DFT results

We ran SCAN on D023 zirconium trialuminide in I4/mmm, No. 139 and found that its density of states within about 0.4 eV of the Fermi energy is 0.256 states/eV per atom. We ran PBE on orthorhombic K<sub>3</sub>B<sub>2</sub>Ta<sub>2</sub>NbO<sub>12</sub> in Amm2, No. 38 (remark: doubtful: it includes the strain energy of another functional's geometry) and found that its formation energy per atom is -2.59 eV atom⁻¹. We ran PBEsol on the (100) surface of AlSnN2Br in I-4m2 (3.7 Å film) and found that its electron work function is 5.03 eV. When monoclinic SnGe<sub>2</sub>Si<sub>9</sub> in Cm, No. 8 is calculated with PBEsol, the volume is 21.5 Å³ per atom. We ran PET-OMAD-S (machine-learned potential) on the (100) surface of Cu2AlN2I in I-4m2 (5.7 Å film) and found that its E<sub>surf</sub> is 0.77 J m-2. When tetragonal IrMn in P4/mmm, No. 123 is calculated with PBEsol (remark: doubtful), the maximum site-projected spin moment is 1.107 Bohr magnetons. We ran r2SCAN on a neutral O vacancy (3-fold site) in BaCaTi2O6 in Amm2 (30-atom cell) and found that its mean outward NN displacement Δr around the defect is -0.004 angstrom and its maximum host-atom displacement Δr<sub>max</sub> is 0.258 angstrom. When Sn incorporated on the Sb sublattice (Sn<sub>Sb</sub>) (site 1 of 2) in a sheet of Bi<sub>2</sub>Sb<sub>4</sub>Se<sub>3</sub>Te<sub>6</sub> (doped with 12.5% tin) is calculated with HSE06 (remark: doubtful: the k-mesh, or the interpolation on it, may be too coarse), the calculated width of the largest electronic gap close to E<sub>F</sub> is 0.658 eV, the net μ<sub>spin</sub> per cell is 0.000 Bohr magnetons and the maximum site-projected spin moment is 0.000 Bohr magnetons. We ran MACE-MPA-0+D3(BJ) (machine-learned potential) on BiSbSe3 in R3m and found that its elastic constant C<sub>44</sub> is 18.87 GPa and its Poisson's ratio (Hill) is 0.302. When a (100)-oriented alpha-LiSiNO surface (slab thickness = 13.1 Å) is calculated with PBEsol, the E<sub>vac</sub> − E<sub>VBM</sub> is 6.01 eV. When a neutral H interstitial defect (H<sub>i</sub>) in cubic cobalt metal in Fm-3m, No. 225 (27-atom simulation cell) is calculated with LDA, the density of states within about 0.4 eV of the Fermi energy is 1.193 states/eV per atom, the electron spin polarization in an energy window around E<sub>F</sub> is -43.62 %, the net μ<sub>spin</sub> per cell is 41.87 Bohr magnetons and the maximum site-projected spin moment is 1.643 Bohr magnetons. When a neutral vacancy on the O sublattice (V<sub>O</sub>) (next to 6 Sr) in trigonal BaSr<sub>2</sub>O<sub>3</sub> in P-3m1, No. 164 (supercell size: 24 atoms, reference: pure elements) is calculated with MACE-MPA-0 (machine-learned potential), the E<sub>f</sub> is 5.96 eV. We ran optB88-vdW on rhombohedral Hf<sub>2</sub>Zr<sub>2</sub>CN<sub>3</sub> in R-3m, No. 166 and found that its density of states within about 0.4 eV of the Fermi energy is 0.256 states/eV per atom. When orthorhombic Li<sub>3</sub>PSe<sub>2</sub>S<sub>2</sub> in Fmm2, No. 42 is calculated with r2SCAN, the ε<sub>s</sub> is 7.2. When a (110)-oriented tetragonal MnFe surface in P4/mmm, No. 123 (slab thickness = 8.6 Å) is calculated with MEAM (force field), the E<sub>surf</sub> is 1.94 J m-2. When a (100)-oriented orthorhombic CoNiSi<sub>4</sub> surface in Pmmn, No. 59 (slab thickness = 3.8 Å) is calculated with PBEsol, the E<sub>surf</sub> is 1.74 J m-2. We ran PBEsol on monoclinic YScTaNbO<sub>8</sub> in P2, No. 3 and found that its directionally averaged hole effective mass (harmonic mean) is 1.984 m₀ and its mixing enthalpy with respect to P2 YScTa<sub>2</sub>O<sub>8</sub> and P2 YScNb<sub>2</sub>O<sub>8</sub> is 1.306 meV atom⁻¹. When the (110) surface of EuO in Fm-3m (8.8 Å film) is calculated with PBEsol (remark: doubtful), the density of states within about 0.2 eV of the Fermi energy is 0.849 states/eV per atom and the electron spin polarization in an energy window around E<sub>F</sub> is 92.68 %. When MoSSe in C2/m is calculated with PBE+D3(BJ), the directionally averaged hole effective mass (harmonic mean) is 0.833 m₀. We ran HSE06@PBE on orthorhombic GaAl<sub>4</sub>P<sub>3</sub>As<sub>2</sub> in Imm2, No. 44 and found that its calculated smallest valence-to-conduction band gap at the same k-point is 2.142 eV. When Ti incorporated on the Al sublattice (Ti<sub>Al</sub>) in α-aluminum(III) oxide (sublattice concentration 1/16) is calculated with PBE+U, the net μ<sub>spin</sub> per cell is 1 Bohr magnetons and the maximum site-projected spin moment is 0.777 Bohr magnetons. We ran PBE on a neutral F vacancy (2-fold site) in MgF2 in Imma (24-atom cell) and found that its mean outward NN displacement Δr around the defect is -0.103 angstrom and its maximum host-atom displacement Δr<sub>max</sub> is 0.103 angstrom. We ran LDA on orthorhombic Ti<sub>2</sub>CuAl in Pmmm, No. 47 and found that its density of states within about 0.4 eV of the Fermi energy is 0.968 states/eV per atom. We ran PBE on the (11-20) surface of ZnGeN2 in R3m (4.8 Å film) and found that its E<sub>surf</sub> is 1.22 J m-2. We ran PBE on trigonal Hf<sub>2</sub>TiSe<sub>4</sub>Te<sub>2</sub> in P3m1, No. 156 (remark: doubtful) and found that its density of states within about 0.4 eV of the Fermi energy is 0.227 states/eV per atom. When neutral Mn on the Ti site (Mn<sub>Ti</sub>) in LiNbO3-type TiMnO<sub>3</sub> (supercell size: 40 atoms, reference: pure elements) is calculated with PBEsol, the E<sub>f</sub> is 4.25 eV. When rhombohedral Mg<sub>5</sub>Au in R32, No. 155 is calculated with PET-MAD-S 1.6 (machine-learned potential), the volume is 20.3 Å³ per atom. We ran r2SCAN on a neutral vacancy on the As sublattice (V<sub>As</sub>) in trigonal Ga<sub>2</sub>AlP<sub>2</sub>As in P3m1, No. 156 (24-atom simulation cell) and found that its mean outward NN displacement Δr around the defect is -0.151 angstrom and its maximum host-atom displacement Δr<sub>max</sub> is 0.283 angstrom. We ran PBE on calcite-type iron(III) borate and found that its maximum site-projected spin moment is 4.092 Bohr magnetons. As measured, it has an ordered moment of 4.7 μB (for Fe, 77 K). We ran PBEsol on a (10-10)-oriented trigonal Ti<sub>4</sub>Al<sub>2</sub>CN surface in P-3m1, No. 164 (slab thickness = 10.4 Å) and found that its ⟨d<sub>NN</sub>⟩ is 2.225 angstrom, its film thickness (nucleus to nucleus) is 9.204 angstrom and its shortest interatomic distance is 2.001 angstrom. When Al incorporated on the Si sublattice (Al<sub>Si</sub>) (site 1 of 2) in trigonal Ge<sub>2</sub>Si in P3m1, No. 156 (+4.5% biaxial strain in the (0001) plane (cubic {111}), 1 in 8 substituted) is calculated with PW91 (remark: doubtful: it includes the strain energy of another functional's geometry), the ΔE<sub>sub</sub> is 0.13 eV. When N incorporated on the O sublattice (N<sub>O</sub>) in tetragonal silicon(IV) oxide in I4<sub>1</sub>/amd, No. 141 (doped with 12.5% nitrogen) is calculated with PBE, the net μ<sub>spin</sub> per cell is 1 Bohr magnetons.